{"compound": "zirconium beryllium arsenide ZrBeAs2", "space_group": "P3m1", "method": "HSE06", "formation energy [eV/atom]": -0.67}
{"compound": "tantalum osmium carbide Ta3OsC", "space_group": "P4/nmm", "method": "r2SCAN", "formation energy [eV/atom]": -0.49}
{"compound": "Heusler Pd2ZrAl", "method": "r2SCAN", "formation energy [eV/atom]": -0.82}
{"compound": "Tl7Fe2O2Cl8", "space_group": "Immm", "method": "r2SCAN", "formation energy [eV/atom]": -1.22}
{"compound": "ScZrCr4 intermetallic", "space_group": "P-3m1", "method": "r2SCAN", "formation energy [eV/atom]": 0.14}
{"compound": "nickel palladium arsenide NiPd8As", "space_group": "C2/m", "method": "PBE", "formation energy [eV/atom]": -0.12}
{"compound": "Ba2BiAcO6", "space_group": "Fm-3m", "method": "r2SCAN", "formation energy [eV/atom]": -2.50}
{"compound": "strontium molybdenum oxide Sr3Mo4O13", "space_group": "I4/mmm", "method": "r2SCAN", "formation energy [eV/atom]": -2.54}
{"compound": "Y4BiO4Br", "space_group": "Cmme", "method": "r2SCAN", "formation energy [eV/atom]": -3.13}
{"compound": "scheelite-type CaMoO4", "space_group": "I41/a", "method": "r2SCAN", "formation energy [eV/atom]": -2.75, "expt.": "formation enthalpy -369.5 kcal/mol (298 K)"}
{"compound": "magnesium nickel oxide MgNi2O5", "space_group": "P-1", "method": "r2SCAN+U", "formation energy [eV/atom]": -1.29}
{"compound": "Ba2MoF6", "space_group": "Cmce", "method": "r2SCAN+U", "formation energy [eV/atom]": -3.56}
{"compound": "Mg5V3O8", "space_group": "C2", "method": "r2SCAN+U", "formation energy [eV/atom]": -2.70}
{"compound": "trifluoroiodomethane", "space_group": "Cmce", "method": "r2SCAN+rVV10", "formation energy [eV/atom]": -1.33}
{"compound": "NiAlSi", "space_group": "F-43m", "system": "no spin", "method": "r2SCAN", "formation energy [eV/atom]": -0.53}
{"compound": "ABW-type CsFeSiO4", "method": "r2SCAN+U", "formation energy [eV/atom]": -2.45}
{"compound": "KRhIrSb2", "space_group": "P4/nmm", "method": "r2SCAN", "formation energy [eV/atom]": -0.46}
{"compound": "manganese beryllium silicide Mn9Be5Si13", "space_group": "I4mm", "method": "r2SCAN", "formation energy [eV/atom]": -0.27}
{"compound": "scandium copper germanide ScCuGe", "space_group": "R3m", "method": "r2SCAN", "formation energy [eV/atom]": -0.68}
{"compound": "strontium copper oxide SrCu2O2", "space_group": "I-42d", "method": "r2SCAN", "formation energy [eV/atom]": -1.47}
{"compound": "cesium lithium manganese arsenide CsLiMn2As2", "space_group": "P4mm", "method": "r2SCAN+rVV10", "formation energy [eV/atom]": -0.65}
{"compound": "manganese palladium hydride Mn2PdH2", "space_group": "I4/mmm", "method": "r2SCAN", "formation energy [eV/atom]": -0.15}
{"compound": "Mg2Cr(PO4)2", "space_group": "P-1", "method": "r2SCAN+U", "formation energy [eV/atom]": -2.73}
{"compound": "NiFeO3", "space_group": "R32", "method": "r2SCAN+rVV10", "formation energy [eV/atom]": -1.37}
{"compound": "Mn2Hf3Ta2O13", "space_group": "C2/m", "method": "PBE", "formation energy [eV/atom]": -2.76}
{"compound": "barium cadmium antimonide BaCd2Sb2", "space_group": "P-3m1", "method": "r2SCAN", "formation energy [eV/atom]": -0.70}
{"compound": "Na2VTeO6", "space_group": "Ima2", "method": "r2SCAN", "formation energy [eV/atom]": -1.86}
{"compound": "MgHf3Re2 intermetallic", "space_group": "P4/mmm", "method": "r2SCAN", "formation energy [eV/atom]": -0.26}
{"compound": "ScZrBi intermetallic", "space_group": "Pmmn", "method": "PBE", "formation energy [eV/atom]": -0.35}
{"compound": "Cu5Au2O8", "space_group": "Immm", "method": "r2SCAN", "formation energy [eV/atom]": -0.51}
{"compound": "CuFe2Sn2O6(OH)4", "space_group": "P21/c", "method": "PBE0", "formation energy [eV/atom]": -1.36}
{"compound": "KNaO", "space_group": "Fddd", "method": "PBE", "formation energy [eV/atom]": -1.06}